DFT results

| crystal | system | functional | remark | result |
|---|---|---|---|---|
| abstraction NbCl₅(g) + SiCl₃(g) → NbCl₄(g) + SiCl₄(g) | - | ωB97M-V//ωB97X-D3(BJ) | this method missed its lab check on transition metals' reaction enthalpies | reaction enthalpy at 298 K -200.5 kJ/mol; Gibbs energy of reaction at 100 °C and 1 bar -199.2 kJ/mol; Gibbs energy of reaction at 200 °C and 1 bar -198.5 kJ/mol; Gibbs energy of reaction at 300 °C and 1 bar -197.7 kJ/mol; Gibbs energy of reaction at 400 °C and 1 bar -196.9 kJ/mol |
| gas-phase abstraction Ir(acac)(cod) + OH → Ir(cyclo[CH2CH2CHCHCH2CHCHCH])(acac) + H2O | acac: acetylacetonate, cod: 1,5-cyclooctadiene | PBE0-D3(BJ)//ωB97X-D3(BJ) | the same calculation in ωB97M-V missed its lab check on transition metals' reaction enthalpies | reaction enthalpy at 298 K -111.2 kJ/mol |
| gas-phase reaction Al(Me-amd)(CH3)2 → Al(Me-amd) + C2H6 | Me-amd: N,N'-dimethylacetamidinate | PBE0-D3(BJ) | not checked against measurements | reaction enthalpy at 298 K 183.8 kJ/mol; reaction entropy at 298 K and 1 bar 144 J/(mol K) |
| the gas-phase oxidative addition RhCl(PF3) + H2 → RhH2Cl(PF3) | - | ωB97M-V//ωB97X-D3(BJ) | this method missed its lab check on transition metals' reaction enthalpies | reaction enthalpy at 298 K -111.7 kJ/mol; Gibbs energy of reaction at 100 °C and 1 bar -67.0 kJ/mol; Gibbs energy of reaction at 200 °C and 1 bar -54.7 kJ/mol; Gibbs energy of reaction at 300 °C and 1 bar -42.4 kJ/mol; Gibbs energy of reaction at 400 °C and 1 bar -30.0 kJ/mol |
| oxidative addition reaction Mo(CO)₅ + SiH₄ → MoH(SiH₃)(CO)₅ in the gas phase | - | PBE0-D3(BJ)//ωB97X-D3(BJ) | the same calculation in ωB97M-V missed its lab check on transition metals' reaction enthalpies; a species has a lower, rearranged form | reaction enthalpy at 298 K -24.9 kJ/mol |
| gas-phase reaction CH3C(CH2)NC(CH3)NC(CH3)CH3 → CH3C(CH2)NCCH3 + CH3C(CH3)N | - | r2SCAN+rVV10//PBE0-D3(BJ) | not checked against measurements | reaction enthalpy at 298 K 310.8 kJ/mol |
| the gas-phase reaction Al(CH3)ClI → Al(CH3)I + Cl | - | r2SCAN+rVV10//PBE0-D3(BJ) | not checked against measurements | reaction enthalpy at 298 K 482.0 kJ/mol |
| gas-phase reaction SiCl3OCH3 → SiCl3O + CH3 | - | ωB97M(2)//PBE0-D3(BJ) | not checked against measurements | reaction enthalpy at 298 K 418.2 kJ/mol |